We ran LC-ωPBE-D3(BJ)/SMD//B3LYP-D4 on the aqueous reaction in which water, with help from H3PO4, splits the Si-N bond of SiH2(NH2)-NHSiH3 (a molecular model of polysilazane or H-rich nitride) (with 3 extra explicit water molecules and 1 M etchant, via an associative route) (remark: this method missed its lab check; no saddle was found, so a constrained structure stands in for it) and found that its G(TS6, Si-N breaking) − G(separated reactants) at 25 °C is -8.5 kJ/mol.

We ran PBE0-D3(BJ)/SMD//B3LYP-D4 on hydrolytic Si–N scission mediated by aqueous H2SO4 in a Si(NHSiH3)2F-NHSiH3 cluster representing silicon nitride (1 M pre-complexed etchant, +3 explicit H2O, associative route) (remark: this method missed its lab check) and found that its G(TS6, Si-N breaking) − G(separated reactants) at 25 °C is 21.2 kJ/mol and its ΔGPC relative to isolated reactants (T = 25 °C) is -33.6 kJ/mol.